Computed values

YBi7Au4O18 (P1) | DFT (r2SCAN) | density 9.57 g/cm³ | energy above competing phases 20 meV/atom | cohesive energy 3.99 eV/atom